Crystal  Symmetry  Theory  Result
cubic V6GaSn  Pm-3, No. 200  DFT-r2SCAN  magnetic moment per atom 0.0 μB per atom
cubic Ta3Al  Pm-3n, No. 223  DFT-r2SCAN  ⟨γ⟩_Wulff 2.29 J/m^2; equilibrium morphology flatness 1; elongation of the crystal's equilibrium form 1; particle sphericity from the Wulff construction 0.97; E_f of a 5 nm nanoparticle 0.154 eV per atom
orthorhombic Al5As3S3  Pmm2, No. 25  HSE06+D3  calculated band-gap energy 2.1 eV
Nb2CAs MAX phase  P63/mmc  DFT-r2SCAN  formation energy from the elements -0.8 eV per atom